DFT results

At the r2SCAN+D4 level, LaCO3F (P-62m) (shear strain of +3.6% between the [0001] and [11-20] directions) shows a one-third of the trace of the high-frequency dielectric tensor of 3.103 and a n∞ (orientational average) of 1.762.